We ran transition-state theory on rev-vdW-DF2//r2SCAN+rVV10 (no better than guessing on published processes) on the initial uptake of (cyclopentadienyl)trimethoxohafnium with no inhibitor on bare TiN(100) versus amorphous SiO2 with 4.1 OH per nm² (precursor at 10 Pa) (remark: this method missed its lab check on sticking probabilities; first steps on ideal surfaces, not a film's selectivity; one patch of a glass that a learned potential made; the limits are for a further step that takes 1 s or no time; the slab has a lower form; this approach missed its lab check on selectivity; uptake on TiN(100) may be too high) and found that its lower-bound log₁₀ uptake-rate ratio, TiN(100)/SiO$_{2}$, at 350 °C is -3.0 and its upper limit of the base-10 logarithm of the uptake rate on TiN(100) relative to SiO$_{2}$ at 350 °C is 1.6.